When gaseous AlH3 is calculated with PBE0-D3(BJ), the dipole moment is 0.00 D, the HOMO energy is -8.57 eV, the calculated HOMO-LUMO gap is 6.80 eV, the zero-point energy is 48.1 kJ/mol, the standard entropy at 298 K is 208 J/(mol K) and the harmonic wavenumber of the strongest infrared band is 1927 cm-1.
When perovskite-type SrTiO3 ((110) film at -3% biaxial strain, space group Imm2, pseudocubic axes a ≤ b) is calculated with DFT (PBEsol) (remark: not checked against measurements; functionals disagree on whether it's polar; the cell is polar, so this may be a frozen ferroelectric's response; omits the quantum motion that keeps real SrTiO3 non-polar), the ionic polarization from formal charges is 8.1 μC/cm².
When the gas-phase dissociative ionization e⁻ + TaO(OMe)2 → Ta(OMe)2 + O⁺ + 2 e⁻ is calculated with r2SCAN-D4//ωB97X-D3(BJ) (remark: not checked against measurements; a ground state's spin is unsure), the thermochemical threshold energy at 0 K is 21.63 eV.
When the reaction Si-H* + SiH3Cl → Si-Cl* + SiH4 on H–Si(110) (every top-layer Si singly H-terminated) (at a gas pressure of 10 Pa, in a 1.25 nm² simulation cell) is calculated with transition-state theory on ωB97M-V//r2SCAN+rVV10 (remark: r2SCAN+rVV10 missed its lab check on sticking probabilities), the log10 of the net rate per site in s⁻¹, ignoring competing reactions (150 °C) is -20.9, the log10 of the net rate per site in s⁻¹, ignoring competing reactions (250 °C) is -16.8, the log10 of the net rate per site in s⁻¹, ignoring competing reactions (350 °C) is -13.9 and the log10 of the net rate per site in s⁻¹, ignoring competing reactions (450 °C) is -11.8.